DFT results

We ran PBE+D3(BJ) on monoclinic Nb2PAsS6 (space group Cm) (keeping the V2PAsS6 lattice) and found that its mean distance to the closest neighbouring atom is 2.242 angstrom and its average nearest-neighbor distance at the 6-coordinate Nb site is 2.510 angstrom.

When cubic SnZn4SiO8 (space group F-43m) is calculated with LAK, the calculated minimum direct energy gap is 2.232 eV.